DFT results

r²SCAN+rVV10 with HSE06 band edges run on Fd-3m Si(111) on P3221 CaIr2P2(0001) (remark: this method missed its lab check) finished: conduction offset (film less substrate) = 0.13 eV
r²SCAN+rVV10 with HSE06 band edges run on rhombohedral RbErO2(10-11)/cubic CsPbCl3(110) heterojunction (remark: 4f levels left out; this method missed its lab check) finished: conduction offset (film less substrate) = 2.96 eV